Compound, System, Functional, Remark, Binding energy per atom relative to isolated adatoms (positive = bound) [eV], E_(N−1) + E_1 − E_N (adsorbed clusters and isolated adatom) [eV], Energy per atom relative to the bulk metal [eV], Mean adsorption energy per atom relative to free atoms (positive = exothermic) [eV]
Mo_6/β-Mo₂N(001) (bare surface), "lowest-energy structure found, unreacted with the surface", RPBE, the same calculation in r2SCAN+rVV10 missed its lab check, 1.03, 1.35, 1.34, 4.31